## Pt6Pd2Cu (P-6m2, No. 187), Ga(Pt) defect (next to 3 Cu and 9 Pt), dopant: Ga, 16.7%
GGA-PBEsol results
density of states N(E) averaged over approximately EF ± 0.4 eV: 1.089 states/eV per atom

## Ta2CrC3 (P-3m1, No. 164), neutral Vac(Cr) defect, 48-atom supercell
r²SCAN results
mean outward displacement of first-shell atoms from the defect site: 0.048 Å
max. displacement of host atoms: 0.093 Å